First-principles data

crystal & case & functional & remark & energy above the polar orthorhombic phase (Pca2_1) [meV per formula unit] \\
\hline
Pbca HfO$_2$ doped with Mo on 12.5% of cation sites, charge-compensated by vacancies on 6.25% of cation sites & stress-free, one quasi-random Hf26Mo4O64 cell & DFT (LDA) & not checked against measurements & -4.8 \\
monoclinic (P21/c) Hf0.5Zr0.5O2 with Ba on 3.12% of the cation sites and compensating vacancies on 1.56% of the O sites & stress-free, one quasi-random Zr16Hf15BaO63 cell & DFT-r2SCAN & not checked against measurements & -38.6 \\
tetragonal P42/nmc phase of HfO$_2$ with La (3.12% of cation sites) and Gd (3.12% of cation sites), charge-balanced by vacancies on 1.56% of the O sublattice & stress-free, one quasi-random Hf30LaGdO63 cell & DFT (LDA) & the same calculation in r2SCAN+rVV10 missed its lab check; the tetragonal cell is distorted, and is tetragonal only on average & 13.3 \\
monoclinic (P21/c) ZrO2 with In on 3.12% of the cation sites and Ta on 3.12% of the cation sites & stress-free, one quasi-random Zr30InTaO64 cell & DFT (LDA) & not checked against measurements & -37.0 \\